{"formula": "Ti3Co5", "sg": "Cmmm", "case": "uniaxially strained by +1% along [001]", "xc": "LDA", "magnetic moment per atom [μ_B/atom]": 0.00}
{"formula": "MnCo2Pt8", "sg": "C2/m", "case": "in the unit cell of MnCo2Ni8", "xc": "r2SCAN", "magnetic moment per atom [μ_B/atom]": 0.69}
{"formula": "Pd3Ni13", "sg": "P-6m2", "case": "at a pressure of 5 GPa", "xc": "HSE06", "magnetic moment per atom [μ_B/atom]": 0.79}
{"formula": "Ba3Ta2CrO9", "sg": "P-3m1", "case": "uniaxially strained by +1% along [0001]", "xc": "HSE06", "magnetic moment per atom [μ_B/atom]": 0.13}
{"formula": "NbCo4Al3", "sg": "I4/mmm", "xc": "SCAN+rVV10", "magnetic moment per atom [μ_B/atom]": 0.29}
{"formula": "NbCo2", "sg": "P63/mmc", "xc": "optB88-vdW", "magnetic moment per atom [μ_B/atom]": 0.01}
{"formula": "DyNiSb", "sg": "P42/mmc", "xc": "PBEsol", "magnetic moment per atom [μ_B/atom]": 1.61}
{"formula": "Cr7Ga", "sg": "I4/mmm", "xc": "rMS-RPBEl", "magnetic moment per atom [μ_B/atom]": 0.00}
{"formula": "Li2UO3", "sg": "C2/m", "xc": "PBEsol", "magnetic moment per atom [μ_B/atom]": 0.33}
{"formula": "Ti6Al2C", "sg": "Fm-3m", "xc": "r2SCAN", "magnetic moment per atom [μ_B/atom]": 0.25}
{"formula": "Fe3CoPtNi7", "sg": "Pmmm", "case": "+0.5% isotropic strain within the (001) plane", "xc": "r2SCAN", "magnetic moment per atom [μ_B/atom]": 1.36}
{"formula": "Au2Co2TeO6", "sg": "C2/m", "xc": "LDA+U", "magnetic moment per atom [μ_B/atom]": 0.55}
{"formula": "CsRb2MnO4", "sg": "I-42m", "case": "at a pressure of 1.5 GPa", "xc": "ωB97X", "magnetic moment per atom [μ_B/atom]": 0.25}
{"formula": "MoWFe2As4", "sg": "Pm", "xc": "PBEsol", "magnetic moment per atom [μ_B/atom]": 0.48}
{"formula": "Fe3As", "sg": "P63/mmc", "case": "120° magnetic order", "xc": "WC", "magnetic moment per atom [μ_B/atom]": 0.00}
{"formula": "Ta2MnPt9", "sg": "P4/mmm", "case": "in the unit cell of Zr2MnPt9", "xc": "r2SCAN", "magnetic moment per atom [μ_B/atom]": 0.41}
{"formula": "Pd2Co3In3", "sg": "P-62m", "xc": "r2SCAN", "magnetic moment per atom [μ_B/atom]": 0.64}
{"formula": "Y2CoNi4Si3", "sg": "P-4m2", "case": "uniaxially strained by -1% along [100]", "xc": "r2SCAN", "magnetic moment per atom [μ_B/atom]": 0.24}
{"formula": "B2 NiMn", "sg": "Pm-3m", "case": "+2% uniaxial strain along [001]", "xc": "r2SCAN", "magnetic moment per atom [μ_B/atom]": 2.40}
{"formula": "TiFe2In", "sg": "P4/mmm", "xc": "BEEF-vdW", "magnetic moment per atom [μ_B/atom]": 0.28}
{"formula": "CeAu4ZnGa", "sg": "P4/nmm", "xc": "PBEsol", "magnetic moment per atom [μ_B/atom]": 0.07}
{"formula": "Fe2Au6Li", "sg": "C2/m", "xc": "mBEEF", "magnetic moment per atom [μ_B/atom]": 0.74}
{"formula": "LaFe4Al8", "sg": "I4/mmm", "case": "-0.75% isotropic strain within the (001) plane", "xc": "TM", "magnetic moment per atom [μ_B/atom]": 0.45}
{"formula": "Hf2Pt2Co2ZnGa", "sg": "P-4m2", "case": "uniaxially strained by +0.75% along [110]", "xc": "PBEsol", "magnetic moment per atom [μ_B/atom]": 0.27}
{"formula": "Nb3VSe8", "sg": "P-6m2", "xc": "rVV10", "magnetic moment per atom [μ_B/atom]": 0.14}
{"formula": "Ti4Nb4W4CoCu3", "sg": "P-43m", "xc": "HISS", "magnetic moment per atom [μ_B/atom]": 0.11}
{"formula": "OsS2Br12", "sg": "C2/m", "case": "in the unit cell of OsSe2Br12", "xc": "r2SCAN+rVV10", "magnetic moment per atom [μ_B/atom]": 0.13}
{"formula": "FePt2Ga", "sg": "I4/mmm", "case": "uniaxially strained by -2% along [001]", "xc": "WC", "magnetic moment per atom [μ_B/atom]": 0.82}
{"formula": "FeNi2Au", "sg": "R-3m", "case": "+0.75% isotropic strain within the (0001) plane", "xc": "PBEsol", "magnetic moment per atom [μ_B/atom]": 0.98}
{"formula": "Mn2Ni5Si", "sg": "Pbam", "xc": "vdW-DF2", "magnetic moment per atom [μ_B/atom]": 1.15}
{"formula": "SrMnSi", "sg": "P4/nmm", "xc": "PBEsol+SOC", "magnetic moment per atom [μ_B/atom]": 0.68}
{"formula": "1T-VTe2", "case": "↑↓↑↓ spin stacking of (10-10) planes", "xc": "HSE06+D3(BJ)", "magnetic moment per atom [μ_B/atom]": 0.00}